Calculated properties

According to SCAN+rVV10, a neutral Au vacancy in Y4AuGaO (P21/m) (28-atom cell, from the pure elements) (remark: doubtful: it includes the strain energy of another functional's geometry) has a ΔE_f of 3.7 eV.